{"formula": "MnTi3Sb2(PO4)6", "sg": "P1, no. 1", "xc": "r²SCAN+U", "Vzz at the Mn nucleus [×10²¹ V/m²]": 5.27, "(Vxx − Vyy)/Vzz at the Mn site": 0.03, "modulus of the manganese nuclear quadrupole coupling e²Qq/h [MHz]": 42.0, "highest Mn NQR frequency [MHz]": 12.6}
{"formula": "InHf4N2S", "sg": "P-6m2", "xc": "r2SCAN", "Vzz at the In nucleus [×10²¹ V/m²]": -22.4, "(Vxx − Vyy)/Vzz at the In site": 0.00, "modulus of the indium nuclear quadrupole coupling e²Qq/h [MHz]": 418, "highest In NQR frequency [MHz]": 69.7, "Vzz at the N nucleus [×10²¹ V/m²]": -0.03, "Vzz at the S nucleus [×10²¹ V/m²]": 5.28}
{"formula": "AgZn8Ga6", "sg": "R-3, no. 148", "xc": "r2SCAN", "Vzz at the Ag nucleus [×10²¹ V/m²]": -1.54, "(Vxx − Vyy)/Vzz at the Ag site": 0.00, "Vzz at the Ga nucleus [×10²¹ V/m²]": -4.69, "(Vxx − Vyy)/Vzz at the Ga site": 0.57, "modulus of the gallium nuclear quadrupole coupling e²Qq/h [MHz]": 19.4, "highest Ga NQR frequency [MHz]": 10.2}
{"formula": "ordered Mg0.75Zn0.25O", "sg": "Cmmm, no. 65", "xc": "r2SCAN", "Vzz at the Zn nucleus [×10²¹ V/m²]": 0.24, "(Vxx − Vyy)/Vzz at the Zn site": 0.76, "modulus of the zinc nuclear quadrupole coupling e²Qq/h [MHz]": 0.722, "highest Zn NQR frequency [MHz]": 0.199}
{"formula": "CsRbSiOSeS", "sg": "C2/m, no. 12", "xc": "r²SCAN+rVV10", "Vzz at the Cs nucleus [×10²¹ V/m²]": 8.22, "(Vxx − Vyy)/Vzz at the Cs site": 0.88, "modulus of the cesium nuclear quadrupole coupling e²Qq/h [MHz]": 0.681, "highest Cs NQR frequency [MHz]": 0.134, "Vzz at the Rb nucleus [×10²¹ V/m²]": 4.13, "(Vxx − Vyy)/Vzz at the Rb site": 0.06}
{"formula": "NaBr·H2O", "sg": "Pmma", "xc": "r²SCAN+rVV10", "Vzz at the Br nucleus [×10²¹ V/m²]": -3.67, "(Vxx − Vyy)/Vzz at the Br site": 0.20, "modulus of the bromine nuclear quadrupole coupling e²Qq/h [MHz]": 27.4, "highest Br NQR frequency [MHz]": 13.8}
{"formula": "CsAcZnO3", "sg": "P21/m", "xc": "r2SCAN", "Vzz at the Cs nucleus [×10²¹ V/m²]": -8.23, "(Vxx − Vyy)/Vzz at the Cs site": 0.41, "modulus of the cesium nuclear quadrupole coupling e²Qq/h [MHz]": 0.683, "highest Cs NQR frequency [MHz]": 0.144, "Vzz at the Zn nucleus [×10²¹ V/m²]": -10.5, "(Vxx − Vyy)/Vzz at the Zn site": 0.71}
{"formula": "Fe3Ir2Pd", "sg": "P4/mmm, no. 123", "xc": "r2SCAN", "Vzz at the Pd nucleus [×10²¹ V/m²]": 3.97, "(Vxx − Vyy)/Vzz at the Pd site": 0.00, "modulus of the palladium nuclear quadrupole coupling e²Qq/h [MHz]": 63.3, "highest Pd NQR frequency [MHz]": 19.0}
{"formula": "Ca5Zn", "sg": "P4/mmm", "xc": "r2SCAN", "Vzz at the Zn nucleus [×10²¹ V/m²]": 0.25, "(Vxx − Vyy)/Vzz at the Zn site": 0.00, "modulus of the zinc nuclear quadrupole coupling e²Qq/h [MHz]": 0.745, "highest Zn NQR frequency [MHz]": 0.224}
{"formula": "Hf6RhIr5", "sg": "C2/m", "xc": "r2SCAN", "Vzz at the Rh nucleus [×10²¹ V/m²]": -10.7, "(Vxx − Vyy)/Vzz at the Rh site": 0.19}
{"formula": "RbCuHfSe2S", "sg": "Cmcm, no. 63", "xc": "r2SCAN", "Vzz at the Rb nucleus [×10²¹ V/m²]": 4.21, "(Vxx − Vyy)/Vzz at the Rb site": 0.31, "modulus of the rubidium nuclear quadrupole coupling e²Qq/h [MHz]": 13.6, "highest Rb NQR frequency [MHz]": 6.91, "Vzz at the Cu nucleus [×10²¹ V/m²]": 1.97, "(Vxx − Vyy)/Vzz at the Cu site": 0.57}
{"formula": "Ca2H2(CN2)", "sg": "P-3m1, no. 164", "xc": "r2SCAN", "Vzz at the N nucleus [×10²¹ V/m²]": 1.46, "(Vxx − Vyy)/Vzz at the N site": 0.00, "modulus of the nitrogen nuclear quadrupole coupling e²Qq/h [MHz]": 0.721, "highest N NQR frequency [MHz]": 0.540, "Vzz at the H nucleus [×10²¹ V/m²]": 0.007, "(Vxx − Vyy)/Vzz at the H site": 0.00}